Ca_Ba in tetragonal BaNi2P4 (1-in-4 replacement) was studied in MACE-MPA-0 (machine-learned potential), where its substitutional energy equals 0.80 eV.